DFT results

compound & space group & method & m_e* [m_0] \\
\hline
C12H10CdN2O4 & I4_122 & r2SCAN+rVV10 & 2.20 \\
CsLiSiAs2 & Cmme & r2SCAN+rVV10 & 0.54 \\
rubidium praseodymium neodymium oxide (Rb3Pr2NdO6) & C2/m & DFT-r2SCAN & 0.62 \\
copper(II) niobate & C2/m & DFT-r2SCAN & 4.10 \\
sodium dysprosium holmium telluride (Na2DyHoTe4) & P2/m & r2SCAN+rVV10 & 0.45 \\
Cs2SbCl4F2 & P-1 & r2SCAN+rVV10 & 5.70 \\
Ce2Hf2O5Se2 & I4/mmm & DFT-r2SCAN & 1.30 \\
yttrium oxide nitrate & Pcca & r2SCAN+rVV10 & 13.00 \\
cesium lead mercury chloride (Cs3PbHg2Cl9) & P-3m1 & r2SCAN+rVV10 & 0.25 \\
C13H12ClNO & P21 & r2SCAN+rVV10 & 3.30 \\
C20H18N4 & P-1 & r2SCAN+rVV10 & 3.80 \\
NaNb3O8 & Ibam & DFT-r2SCAN & 1.70 \\